DFT results

Calculations on the formation of MoO2Cl and CH3Cl from MoO2Cl2 and CH3 via gas-phase abstraction with PW6B95-D3(BJ)//ωB97X-D3(BJ) (remark: the same calculation in ωB97M-V missed its lab check on activation energies; the saddle lies below the separated products) yield an activation enthalpy at 298 K (from separated reactants, doublet path) of 43.9 kJ/mol.

With DFT-HSE06, we obtain for an O vacancy (charge +1; the missing O was bonded to 2 In and 2 Zn; nearest metals In at 1.7 Å, In at 2.1 Å, Zn at 2.4 Å, Zn at 2.7 Å and Zn at 2.9 Å) in In-Ga-Zn oxide (amorphous, 5:1:6 metal atomic ratio) (remark: not checked against measurements; a learned potential made the glass; it may ionize in a larger cell) an energy relative to the mean of the two neighbouring charge states (positive if this form is never stable) of 0.22 eV.

With DFT-HSE06, we obtain for one N atom replacing one O atom in amorphous In-Ga-Zn oxide (In:Ga:Zn atomic ratio 1:2:1) (remark: a learned potential made the glass; not checked against measurements, and a related check on crystals missed; a single hole may be bound too weakly) a standard deviation over sites of the effective correlation energy U of 0.82 eV.

Calculations on the reaction Ti(N(CH3)2)4(g) + 13 AlH(CH3)2(g) → Al3Ti(s) + 4 Al(N(CH3)2)(CH3)2(g) + 6 Al(CH3)3(g) + 13/2 H2(g) with ωB97M(2) with measured sublimation enthalpies and rev-vdW-DF2's formation energy of the solid (remark: the same calculation in ωB97M-V missed its lab check) yield a reaction enthalpy at 298 K of -7.34 eV.

With r2SCAN on r2SCAN+rVV10 geometries, we obtain for an F atom (bonded to Si, and to W of the surface; F-Si 1.70 Å, F-surface W 2.22 Å) of intact adsorbed SiF4 on pristine W(110) (coverage 0.88 per nm²) (remark: partly dissociated, with a bond stretched by over 18%; at best metastable, as a reacted form is lower) a Bader charge of F (ground state) of -0.83 e, a Bader charge of F (with the core hole, counting its charge) of -0.09 e and an adsorbate's gain of Bader electrons with the core hole (which overstates the charge transfer) of 0.48.

Calculations on Zn/O co-substituted wurtzite Al0.67Sc0.33N (4.17% of cation sites Zn, 4.17% of anion sites O) (stress-free, one quasi-random Al30Sc16Zn2N46O2 cell) with DFT-HSE06 (remark: this method missed its lab check) yield a computed band gap (counting any defect levels) of 4.31 eV.

Calculations on the gas-phase reaction e + SeHF → SeF + H⁺ + 2e with PBE0-D3(BJ)//ωB97X-D3(BJ) (remark: not checked against measurements) yield a thermochemical threshold energy at 0 K of 16.62 eV.

With BEEF-vdW on rev-vdW-DF2 geometries, we obtain for an ordered monolayer of the carboxylic acid C13H26O2 (R-COOH → RCOO* + ½ H2, R = dodecyl) on pristine Mo(110) (3.58 molecules per nm², 1 per cell) (remark: not checked against measurements) a work function of the uncoated surface of 4.79 eV.

With r2SCAN+rVV10//PBE0-D3(BJ), we obtain for the gas-phase reaction Hhfac → hfac + H (Hhfac: hexafluoroacetylacetone (enol), hfac: hexafluoroacetylacetonate) (remark: not checked against measurements) a reaction enthalpy at 298 K of 408.5 kJ/mol.

With scalar-relativistic r2SCAN, we obtain for the isolated neutral Cu–Hg diatomic system (lowest electronic state found) a highest occupied orbital energy (0.8 Å apart) of -4.63 eV, a highest occupied orbital energy (0.9 Å apart) of -5.09 eV, a highest occupied orbital energy (1 Å apart) of -5.24 eV, a highest occupied orbital energy (1.1 Å apart) of -4.48 eV, a highest occupied orbital energy (1.2 Å apart) of -3.84 eV and a highest occupied orbital energy (1.3 Å apart) of -3.59 eV.

Calculations on an O atom (bonded to 3 In and 1 Ga; 3.23 Å from the defect) at interstitial H (charge -1; as a hydroxyl; nearest metals In at 2.6 Å, In at 2.6 Å, In at 2.7 Å, Ga at 2.8 Å and Ga at 2.9 Å) in In-Ga-O in the amorphous phase (In:Ga at. ratio 3:1) with HSE06 on r2SCAN geometries (remark: such values missed their lab check; a learned potential made the glass; it may ionize in a larger cell; metals trap two of the electrons, and in HSE06 such forms are almost never as stable as charge +1) yield a quadrupole coupling C_Q of ¹⁷O of 3.92 MHz.

With r2SCAN+rVV10//rev-vdW-DF2, we obtain for the fragmentation Ta(CH3OH)(CH3O)(NH)(a) → Ta(CH3O)(NH)(a) + CH3OH(a) on (10-11)-oriented ε-TaN with nitrogen termination (remark: the same calculation in rev-vdW-DF2 missed its lab check) an activation barrier from the adsorbed reactant of 0.70 eV.

Calculations on the etch step (*N)3Si(NH2) + HF(g) + NH3(g) → (*N)2SiF(NH2) + *NH + NH3(g) (HF breaking the Si-N back bond, with NH3 as the proton's relay) on non-crystalline Si3N4 with surface concentrations [NH2] = 4.3 nm⁻² and [NH] = 4.3 nm⁻² (at the Si that starts bonded to N at 1.72, N at 1.75, N at 1.77 and N at 1.77 Å, whose 1.77 Å bond breaks, 1.16 nm² cell) with transition-state theory on RPBE//r2SCAN+rVV10 (remark: r2SCAN+rVV10 missed its lab check on barriers; its edge-sharing tetrahedra may be unusually reactive; one patch of a glass that a learned potential made; one site of one small amorphous model; the surface is metastable, as it has a lower form) yield a log10 of the rate constant of crossing the barrier in s⁻¹ (from the adsorbed state, 25 °C) of -23.8, a log10 of the rate constant of crossing the barrier in s⁻¹ (from the adsorbed state, 250 °C) of -8.9 and a log10 of the rate constant of crossing the barrier in s⁻¹ (from the adsorbed state, 600 °C) of -0.9.

With r2SCAN+rVV10 + harmonic transition-state theory on rescaled r2SCAN geometries and vibrations, we obtain for diffusion of interstitial F in Ag (space group Fm-3m) (under 1 bar each of HF and H2, as if the solution stayed dilute and no compound formed) (remark: not checked against measurements) a log10 of the permeability in atoms/(m s) (100 °C) of -7.0, a log10 of the permeability in atoms/(m s) (400 °C) of 4.2 and a log10 of the permeability in atoms/(m s) (800 °C) of 9.4.

Calculations on N on O's site in amorphous Ga-Zn oxide (Ga:Zn = 1:1) (at an O site originally bonded to Ga at 1.91 Å, Zn at 1.98 Å, Zn at 2.00 Å, Zn at 2.02 Å) with HISS (remark: a learned potential made the glass; not checked against measurements, and a related check on crystals missed; one site in one model) yield a transition level below conduction band (+1/-1) of 1.21 eV and a transition level above valence band (+1/-1) of 2.25 eV.

Calculations on O impurity at the coincidence-matched Rh(111)/bilayer-graphene heterointerface (most stable interstitial site, one solute atom per 0.81 nm², matched at 13:16 surface cells, rotated by 13.9°, graphene strained by -1.6% and -1.6%) with r2SCAN+rVV10 (remark: not checked against measurements; an idealized interface, with no sites tried inside the graphene) yield a segregation energy from an interstitial site in bulk Rh (negative if bound) of -3.02 eV.